DFT results

Within r2SCAN+D4, the (110) surface plane of monoclinic Mg₂BaN₂ (#10) (film thickness 10.7 Å) (remark: doubtful: the cells may differ in a second way, such as a distortion that only some of them made, so their differences needn't come from the stated change) is found to have an E_vac − EF of 2.36 eV. Within DFT (PBEsol), the (110) surface plane of alpha-Th (film thickness 5.3 Å) is found to have a density of states within about 0.2 eV of the Fermi energy of 2.034 states/eV per atom. monoclinic NbTaYLaO₈ (#5) was studied in HSE06 hybrid DFT, where its calculated electronic band gap equals 5.29 eV. The neutral point defect S_Se (site 1 of 2) in hexagonal WSSe (#187) (36-atom simulation cell, with respect to the elemental phases) was studied in PET-OMat-S+D3(BJ) (machine-learned potential), where its E_f equals -0.62 eV.